Simulation summary

[PBEsol+DMFT] NiPt2Si2 (#156): calculated band gap = 0.00 eV
[TM] Ti2VSnSe8 (P3m1), on the lattice of W2VSnSe8: calculated band gap = 0.00 eV